Simulation summary

We ran r²SCAN on MoNb3Ta (space group P-1, #2) and found that its imaginary part of the dielectric constant due to interband transitions at 0.5 eV is 87, its imaginary part of the dielectric constant due to interband transitions at 0.75 eV is 48, its imaginary part of the dielectric constant due to interband transitions at 1 eV is 27, its imaginary part of the dielectric constant due to interband transitions at 1.25 eV is 20, its imaginary part of the dielectric constant due to interband transitions at 1.5 eV is 19 and its imaginary part of the dielectric constant due to interband transitions at 2 eV is 22.